| crystal | case | theory | remark | IAO atomic charge of nitrogen in the electronic ground state [e] |
|---|---|---|---|---|
| SiO2-covered Si3N4 | N atom (bonded to 3 Si at 1.68 to 1.86 Å; 2.9 Å from the defect's centre; 6.3 Å into the amorphous Si3N4 from the other interface) at an N vacancy (charge -3; 6.2 Å into the amorphous Si3N4 from the interface) in a stack | hybrid DFT (HSE06) | one small model of the interface; not converged with the cell's size | -1.12 |
| Si(001)–Si4O5N2 interface | N atom (bonded to 3 Si at 1.70 to 1.77 Å; 2.5 Å from the defect's centre; 0.4 Å into the amorphous Si4O5N2 from the interface) at an O vacancy with added NH (charge 0; 0.2 Å into the amorphous Si4O5N2 from the interface) in a stack | hybrid DFT (HSE06) | one small model of the interface | -1.14 |